1. TaCuAl in Imma: HISS theoretical energy gap 0.0 eV